Computed values

WC gives Pb3S2Se in I4/mmm, no. 139 a hole mass (harmonic mean over directions) of 0.134 m_e.
rev-vdW-DF2 predicts that InB7N8 in Cmm2, no. 35 (P = 8 GPa) (remark: doubtful) has a hole mass (harmonic mean over directions) of 0.714 m_e.